Simulation summary

Formula & Space group & System & Method & Remark & Result \\
\hline
CaIrGe2 & R-3m & on the lattice of SrIrGe2 & PBEsol & - & mean distance to the nearest neighbour 2.679 Å; mean distance from the Ca site to its 6 nearest neighbours 3.078 Å \\
Ca3Cu2Zn2P4 & P-3m1 & -1.5% uniaxial strain along [0001] & PBEsol & without LO-TO splitting & highest zone-center phonon 317 cm-1 \\
trigonal CsPbIrH$_{6}$ & P3m1 & - & PBEsol & - & elastic Debye temperature 172.0 K \\
TiMoN & P31m & - & PBEsol & - & volume 11.8 Å³/atom \\
cubic Na$_{2}$AuBr & Fm-3m & - & PET-MAD-S 1.6 (machine-learned potential) & - & lowest optical phonon at the zone centre (negative if imaginary) 74.01 cm⁻¹ \\
monoclinic Ca$_{2}$RhPdZn & Cm & - & HSE06 & - & volume 21.0 Å³/atom \\
tetragonal ZrCl$_{4}$ & I-42m & P = 8 GPa & LDA & without LO-TO splitting & highest zone-center phonon 454 cm-1 \\
triclinic Ru$_{3}$As$_{7}$P$_{5}$ & P1 & +2% [010] uniaxial strain & PBEsol & doubtful & mean electronic relative permittivity 21.08; long-wavelength refractive index (mean over directions) 4.591 \\